Computed values

Calculations on an S atom (in C4H4S; bonded to C, and to 2 Ru of the surface) of reacted thiophene (rearranged) on clean Ru(0001) surface (coverage 0.99 per nm²) with r2SCAN ΔSCF on r2SCAN+rVV10 geometries (remark: its lab check passed, but had no case like this; other products may be lower) yield a S 2p3/2 core-level binding energy relative to E<sub>F</sub> (calibrated against one experimental peak) of 162.35 eV. With RPBE ΔSCF on r2SCAN+rVV10 geometries, we obtain for an S atom (in CH3O3S; bonded to 3 O and C) of reacted MeSO3H (split into CH3O3S (on Mo) and H (on O)) on Mo(110) surface with a 1/2 ML (2×1) oxygen overlayer in threefold sites (coverage 0.89 per nm²) (remark: its lab check passed, but had no case like this; other products may be lower) a S 2p3/2 core-level binding energy relative to E<sub>F</sub> (calibrated against one experimental peak) of 168.39 eV. With HSE06 ΔSCF on r2SCAN+rVV10 geometries, we obtain for an S atom (bonded to 2 Si of the surface) of adsorbed atomic S on Si(100)-(2×1), with one OH and one H on each dimer, and every OH on the same side of the row (coverage 0.85 per nm²) (remark: its lab check passed, but had no case like this; a bond of the surface opens) a BE(S 2p3/2) relative to E<sub>vac</sub> of the surface prior to adsorption (single-line experimental calibration) of 166.26 eV. With HSE06 ΔSCF on r2SCAN+rVV10 geometries, we obtain for zinc-blende ZnS(110), with one H2S for each top Zn, a third of them split into SH and H (remark: its lab check passed, but had no case like this; the surface is metastable, as it has a lower form) a binding energy E<sub>b</sub> of the 2p3/2 level of interior sulfur approximately 6 Å deep (with respect to the vacuum level, aligned to one measured peak) of 166.36 eV.